Compound & Space group & Method & E_f [eV per atom] & lab value \\
\hline
VO2 & P4/nmm & r²SCAN+U & -2.34 & VO2 (α): formation enthalpy = -713.7 kJ/mol, or -2.466 eV/atom (298 K) \\